| Formula | Space group | Functional | Calculated minimum vertical gap between the valence and conduction bands [eV] |
|---|---|---|---|
| barium lead sulfide (Ba3PbS4) | I4/mmm | HSE06 | 2.61 |
| Pb(BH4)2 | Pa-3 | HSE06 | 4.49 |